Simulation summary

| Crystal | Space group | Case | Method | Remark | Result |
|---|---|---|---|---|---|
| Fe3Ni2 | P4/mmm | +1% biaxial strain in the (001) plane | EAM (force field) | doubtful: it relaxed to a cell whose proportions differ from the given one's by over 8% | energy relative to the unstrained cell 0.540 meV/atom; mean in-plane stress, positive in tension 0.806 GPa |
| Ta₂Co | I4/mcm | +1% (001) biaxial strain | EAM (force field) | - | energy relative to the unstrained cell 2.670 meV/atom; mean in-plane stress, positive in tension 2.733 GPa |
| Si2AsP | - | sheet, +2% biaxial strain in its plane | PET-OMAD-S (machine-learned potential) | - | energy relative to the unstrained cell 7.003 meV/atom; mean in-plane stress, positive in tension 1.770 N/m |
| Pt₃NiSi₄ | Cmc2₁ | -3% (001) biaxial strain | DFT (PBEsol) | doubtful | energy relative to the unstrained cell 26.88 meV/atom |
| MoSTe | - | two-dimensional (2D) nanosheet, uniaxially strained by -2% along a shortest lattice vector | PET-MAD-S 1.6 (machine-learned potential) | - | energy relative to the unstrained cell 3.550 meV/atom; uniaxial stress, positive in tension -1.788 N/m |
| W₂Ta₃ | Fmmm | -2% axial strain in the [100] direction | PET-OMAD-S (machine-learned potential) | - | energy relative to the unstrained cell 3.805 meV/atom; uniaxial stress, positive in tension -3.760 GPa |
| Li₂NbBiO₆ | R3 | -1.5% (0001) biaxial strain | PET-MAD-S 1.6+D3(BJ) (machine-learned potential) | - | energy relative to the unstrained cell 4.484 meV/atom; mean in-plane stress, positive in tension -4.222 GPa |
| NiCu₉ | P6̄m2 | -1% axial strain in the [112̄0] direction | MACE-MPA-0 (machine-learned potential) | - | energy relative to the unstrained cell 0.531 meV/atom; uniaxial stress, positive in tension -1.465 GPa |
| BaCo₂As₂ | I4/mmm | under biaxial strain of +4.5% in the (001) plane, other dimensions fixed | DFT (PBEsol) | doubtful | energy relative to the unstrained cell 28.86 meV/atom |
| cubic perovskite CsPbBr₃ | - | +2% axial strain in the [110] direction | DFT (PBE) | - | energy relative to the unstrained cell 0.766 meV/atom; uniaxial stress, positive in tension 0.292 GPa |
| ordered Ba₀.₅Sr₀.₅O | R3̄m | -1.5% (0001) biaxial strain | MACE-MPA-0 (machine-learned potential) | - | energy relative to the unstrained cell 4.038 meV/atom; mean in-plane stress, positive in tension -2.248 GPa |
| tetragonal perovskite BaTiO₃ | - | +0.8% (110) biaxial strain | rigid-ion Morse (force field) | doubtful | energy relative to the unstrained cell 1.771 meV/atom; mean in-plane stress, positive in tension 2.716 GPa |
| VN | P6₃/mmc | -3% (0001) biaxial strain | PET-OMat-S (machine-learned potential) | - | energy relative to the unstrained cell 32.38 meV/atom; mean in-plane stress, positive in tension -21.29 GPa |
| LuOI | P4/nmm | under biaxial strain of +2% in the (001) plane, other dimensions fixed | PBE+D3(BJ) | - | energy relative to the unstrained cell 8.653 meV/atom; mean in-plane stress, positive in tension 3.103 GPa |
| Ni₆BSi₂ | P6̄2m | applied [11̄00]–[112̄0] shear of +1.5% | SevenNet-l3i5 (machine-learned potential) | - | energy relative to the unstrained cell 0.462 meV/atom; shear stress 0.960 GPa |
| Ta₂WMo₂ | Fmmm | under biaxial strain of +3% in the (001) plane, other dimensions fixed | PET-OMat-S (machine-learned potential) | - | energy relative to the unstrained cell 44.83 meV/atom; mean in-plane stress, positive in tension 13.38 GPa |